Compound & Space group & Case & Method & Remark & Result \\
\hline
tetragonal intermetallic Ti2CrRh & P4/mmm, No. 123 & (1 1 0) surface plane, d_slab = 6.4 Å & r²SCAN & - & average nearest-neighbor distance 2.601 Å; separation of the film's two opposite outermost atomic planes 4.401 Å; shortest interatomic distance 2.550 Å \\
tetragonal intermetallic Hf4InSn & P4/mcc, No. 124 & - & GGA-PBEsol & - & electronic density of states near the Fermi level (within about 0.4 eV) 0.784 states/eV per atom \\
tetragonal intermetallic SrAu2Ag2 & I4/mmm, No. 139 & (1 0 0) surface plane, d_slab = 6.2 Å & GGA-PBEsol & - & average nearest-neighbor distance 2.798 Å; separation of the film's two opposite outermost atomic planes 4.144 Å; shortest interatomic distance 2.657 Å \\
FeBi2F8 & C2/m & - & r²SCAN+rVV10 & - & volume 14.3 Å^3/atom \\
InGaAl2N4 & P-42c & neutral Al vacancy (site 1 of 2), 32-atom cell & GGA-PBEsol & - & net μ_spin per cell 3 Bohr magnetons; largest local spin magnetic moment μ_spin 0.514 Bohr magnetons \\
Hf4FeSi & P4/mcc & - & SevenNet-l3i5 (machine-learned potential) & - & elastic stiffness constant C44 29.42 GPa; polycrystalline Poisson's ratio ν (Hill average) 0.417; speed of sound (longitudinal, polycrystalline) 3.801 km/s; transverse acoustic velocity v_T in polycrystalline form 1.435 km/s; elastic-constant Debye temperature T_D 183.0 K \\
orthorhombic intermetallic La5Co2Sn & Fmmm, No. 69 & substitutional Fe impurity at the Co site, substitution level 1/8 & GGA-PBEsol & - & substitution energy 0.51 eV \\
hexagonal NbZr3C2N2 & P-6m2, No. 187 & - & PET-OMat-S (machine-learned potential) & - & bulk modulus 233 GPa \\
TaVSi & P4/nmm & (100) surface, 15.8 Å film & HSE & - & work function 4.32 eV \\
Cd2HgZn3Se6 & P3m1 & neutral O interstitial, 36-atom cell & RS-DDH & - & calculated width of the largest electronic gap close to E_F 1.171 eV; calculated HOMO-LUMO energy gap ΔE_HL 1.171 eV \\
monoclinic cesium gold cadmium selenide CsAuCdSe2 & C2/m, No. 12 & neutral vacancy on the Cs sublattice, 30-atom supercell, elemental reference states & GGA-PBEsol & - & energy of formation 3.16 eV \\
monoclinic Ge2Si3C2 & Cm, No. 8 & - & GFN1-xTB (tight binding) & - & electronic density of states near the Fermi level (within about 0.4 eV) 0.151 states/eV per atom \\
tetragonal TaSiP & P4/nmm, No. 129 & (1 0 0) surface plane, d_slab = 10.2 Å & r²SCAN+SOC & - & surface energy per unit area 2.11 J/m2 \\
rhombohedral Sn2Ge3Se2Te3 & R3m, No. 160 & (11-20) surface plane, d_slab = 4.2 Å & r²SCAN & - & surface energy per unit area 0.19 J/m2 \\
stannite HgCu2GeS4 & - & substitutional Mo impurity at the Hg site, substitution level 1/4 & r²SCAN+D3(BJ) & doubtful: the moment doesn't fit the electron count, so bands are partly filled on this k-mesh & net μ_spin per cell 1.845 Bohr magnetons; largest local spin magnetic moment μ_spin 0.952 Bohr magnetons \\
SrCu7O12 & Im-3 & neutral Cu vacancy (4-fold site), 40-atom cell & PBEsol+DMFT & - & maximum PM-phase persistent d-shell moment 0.099 Bohr magnetons; largest instantaneous d-electron local moment 0.951 Bohr magnetons \\